DFT results

Compound, Method, Shortest bond from adsorbate C to surface Ru [Å], Longest C-C bond length within the adsorbate [Å], C-H bond length within the adsorbate [Å]
CH3C(C)C/Ru(10-15), rev-vdW-DF2, 1.91, 1.50, 1.10